{"compound": "Ce2Ge3O9", "space_group": "P-1", "method": "r2SCAN+U", "elastic stiffness C24 [GPa]": -24.4, "elastic stiffness C25 [GPa]": 9.7, "elastic stiffness C26 [GPa]": 5.1, "elastic stiffness C34 [GPa]": -19.8, "elastic stiffness C35 [GPa]": -0.4, "elastic stiffness C36 [GPa]": -0.5}
{"compound": "monoclinic K3Pb2NpTe6", "space_group": "C2/m", "method": "r2SCAN+rVV10", "elastic stiffness C44 [GPa]": 19.7, "elastic stiffness C55 [GPa]": 19.5, "elastic stiffness C66 [GPa]": 14.9, "elastic stiffness C15 [GPa]": -9.1, "elastic stiffness C25 [GPa]": 9.7, "elastic stiffness C35 [GPa]": 0.4}
{"compound": "Ca2Mn2Si4O11(OH)4·2H2O", "space_group": "C2", "method": "r2SCAN+U", "elastic stiffness C46 [GPa]": 0.0}
{"compound": "Nd2HgO4", "space_group": "C2/m", "method": "r2SCAN meta-GGA", "elastic stiffness C46 [GPa]": -4.1}
{"compound": "cubic MgGaF6", "space_group": "Fm-3m", "method": "r2SCAN meta-GGA", "elastic stiffness C11 [GPa]": 182, "elastic stiffness C12 [GPa]": 30.3, "elastic stiffness C44 [GPa]": 12.8}
{"compound": "monoclinic AgCuZrTe3", "space_group": "C2/m", "method": "r2SCAN+rVV10", "elastic stiffness C44 [GPa]": 14.7, "elastic stiffness C55 [GPa]": 24.3, "elastic stiffness C66 [GPa]": 21.5, "elastic stiffness C15 [GPa]": 8.8, "elastic stiffness C25 [GPa]": 5.8, "elastic stiffness C35 [GPa]": 7.5}
{"compound": "monoclinic ZnTi2Sn2O7", "space_group": "C2/c", "method": "r2SCAN+rVV10", "elastic stiffness C46 [GPa]": 0.0}
{"compound": "monoclinic Ca2Mn2Ge2N", "space_group": "C2/m", "method": "r2SCAN meta-GGA", "elastic stiffness C44 [GPa]": 66.7, "elastic stiffness C55 [GPa]": 64.8, "elastic stiffness C66 [GPa]": 53.4, "elastic stiffness C15 [GPa]": 9.1, "elastic stiffness C25 [GPa]": 4.9, "elastic stiffness C35 [GPa]": 3.4}
{"compound": "Sr4Ta2O9", "space_group": "P63/m", "method": "r2SCAN meta-GGA", "elastic stiffness C11 [GPa]": 182, "elastic stiffness C12 [GPa]": 88.2, "elastic stiffness C13 [GPa]": 59.1, "elastic stiffness C33 [GPa]": 116, "elastic stiffness C44 [GPa]": 42.8}
{"compound": "monoclinic C4H12CoN2O6S2", "space_group": "P21/c", "method": "r2SCAN+rVV10", "elastic stiffness C46 [GPa]": 4.6}
{"compound": "orthorhombic PdTe2", "space_group": "Pnma", "method": "r2SCAN+rVV10", "elastic stiffness C11 [GPa]": 115, "elastic stiffness C12 [GPa]": 55.1, "elastic stiffness C13 [GPa]": 48.5, "elastic stiffness C22 [GPa]": 128, "elastic stiffness C23 [GPa]": 55.2, "elastic stiffness C33 [GPa]": 84.9}
{"compound": "tetragonal SrNi2P2", "space_group": "I4/mmm", "method": "r2SCAN meta-GGA", "elastic stiffness C11 [GPa]": 189, "elastic stiffness C12 [GPa]": 27.5, "elastic stiffness C13 [GPa]": 59.8, "elastic stiffness C33 [GPa]": 88.8, "elastic stiffness C44 [GPa]": 46.3, "elastic stiffness C66 [GPa]": 34.7}